Simulation summary

r²SCAN on r²SCAN+rVV10 geometries predicts that an N atom (bonded to N) of intact adsorbed N2O on fluorinated monoclinic HfO2(001) with 7.6 × 10¹⁴ bridging F atoms/cm² (coverage 0.95 × 10¹⁴ cm⁻²) (remark: one of several forms of this termination; the surface is metastable, as it has a lower form; less sure, as electrons probably drifted into a level that the hole pulls down) has a QTAIM charge of N in the presence of the core hole, including the hole's charge of -0.14 e and an increase in the adsorbate's Bader electron population with the core hole (an overestimate of the charge transfer) of 0.24.